Cu3(PO4)F3 (space group R3) by r2SCAN shifted to the HSE06 gap → direct absorption edge (α = 1 μm⁻¹) 4.03 eV, calculated absorption onset relative to the band gap 0.00 eV, direct absorption edge (α = 10 μm⁻¹) 4.08 eV, direct contribution to the absorption coefficient at 589 nm 0.00 per μm, ideal solar conversion efficiency of a 0.5 micron thick PV cell without phonon-assisted absorption 0.0 %
La2NiRuO6 (space group P21/c) by r2SCAN+U → bulk modulus K 167 GPa
Bi4As3Se (space group Pm) by r2SCAN+rVV10 → imaginary dielectric function ε_2 (interband only) at 0.5 eV 70, imaginary dielectric function ε_2 (interband only) at 0.75 eV 45, imaginary dielectric function ε_2 (interband only) at 1 eV 38, imaginary dielectric function ε_2 (interband only) at 1.25 eV 45, imaginary dielectric function ε_2 (interband only) at 1.5 eV 58, imaginary dielectric function ε_2 (interband only) at 2 eV 48
VMoCoPt (space group Pmmm) by r2SCAN → DOS at E_F with SOC 0.56 per eV per atom
Sr2AgCl6 (space group P21/c) by r2SCAN+rVV10 → valence band effective density of states N_v at 300 K 4.7e+20 cm⁻³, E(VB) − E(VB−1) in the spin channel of the valence-band maximum 0.00 eV, splitting between the highest spin-up and highest spin-down valence states 0.17 eV
SnAsSe4 (space group C2/m) by r2SCAN+rVV10 → ρλ product along the least favorable axis 81.8 ×10⁻¹⁶ Ω m²
CaV2Ga4 (space group I4/mmm) by r2SCAN → logarithmic volume derivative of the magnetic moment 1.20, bulk modulus of elasticity 89.7 GPa
TiNiRhGe (space group I-4m2) by r2SCAN → imaginary dielectric function ε_2 (interband only) at 3 eV 20, imaginary dielectric function ε_2 (interband only) at 5 eV 10
CoCuP (space group P4/nmm) by r2SCAN → modulus of the copper nuclear quadrupole coupling e²Qq/h 16.2 MHz, highest NQR transition frequency for Cu 8.08 MHz, P-site V_zz -3.49 ×10²¹ V/m², P-site field-gradient asymmetry parameter 0.00
Cr5O2(PO4)2 (space group P-1) by r2SCAN+U → atomic volume 12.2 Å³/atom
AgInCr4Se8 (space group F-43m) by r2SCAN → shear modulus of elasticity 27.8 GPa, E 73.8 GPa, Poisson's coefficient ν 0.33, density 5.63 g/cm³, bulk modulus of elasticity 72.1 GPa, universal anisotropic index 0.51
NiRuP6 (space group C2/m) by r2SCAN → atomic volume 15.5 Å³/atom